First-principles data

DFT (PBEsol) predicts that ScAl<sub>3</sub>AsS<sub>3</sub> (Immm) (remark: doubtful: the cell and its end members may not have kept one structure) has a ΔE<sub>mix</sub> vs. I4/mmm Sc<sub>4</sub>AsS<sub>3</sub> and I4/mmm Al<sub>4</sub>AsS<sub>3</sub> of 92.58 meV per atom.